Calculated properties

We ran MACE-MPA-0 (machine-learned potential) on GeSc2Te (P63/mmc, no. 194) and found that its ΔE_f is -1.1 eV atom⁻¹.
We ran DFT-HSE06 on As3GaIn2 (P3m1, no. 156) (remark: doubtful: it includes the strain energy of another functional's geometry) and found that its ΔE_f is -0.4 eV atom⁻¹.
We ran DFT-HSE06 on CoMnZn4 (P4/mmm, no. 123) (remark: doubtful) and found that its ΔE_f is 0.0 eV atom⁻¹.
We ran DFT-HSE06 on BaSrAg4 (Immm) and found that its ΔE_f is -0.3 eV atom⁻¹.